Simulation summary

cubic Ba2SrMg (F-43m) / AM05+SOC / atomic volume: 44.9 Å^3/atom
orthorhombic hafnium monosilicide (Cmcm) / GGA-PBEsol / electron-phonon coupling constant λ: 0.156 / mean free path l_e of conduction electrons at 300 K: 21.57 nm
tetragonal ZrIr2Zn (P4/mmm), -1.5% biaxial strain in the (110) plane / HSE / minimum optical phonon frequency ω_min at the Γ point (imaginary modes negative): 131.9 1/cm
monoclinic indium orthovanadate (C2/m) / HSE03 / computed band gap E_g: 4.26 eV
rhombohedral InAl2 (R-3m) / MACE-MPA-0 (machine-learned potential) / bulk modulus: 43 GPa
rhombohedral BaIrNiCu (R3m) / HSE / atomic volume: 20.9 Å^3/atom
rhombohedral PbSc2SnO6 (R3) / GGA-PBEsol / atomic volume: 12.9 Å^3/atom
tetragonal In2Al3As5 (I-4m2) / r²SCAN (remark: without LO-TO splitting) / highest phonon wavenumber at q = 0 (without LO–TO splitting): 375 1/cm